Calculated properties

formula  system  method  remark  result
BeO, layered hexagonal, buckling suppressed by constraint, Zn dopant on 8.33% of cation sites  stress-free, one quasi-random Be44Zn4O48 cell  PBEsol  not checked against measurements  unit-cell parameter a 2.752 angstrom; c lattice parameter 4.999 angstrom
bare (0001) β-Si3N4  C atom (in C5H16NSi2; bonded to 3 H and Si; one of 5 alike) of reacted SiMe3(NHSiMe3) (split into C5H16NSi2 (on N and Si) and CH3 (on Si)), coverage 0.67 per nm²  PBEsol ΔSCF on r2SCAN+rVV10 geometries  not checked against measurements; the surface is metastable, as it has a lower form; other products may be lower  core-level C 1s binding-energy shift (relative to C bonded to 3 H and Si in gaseous SiMe3(NHSiMe3)) 0.32 eV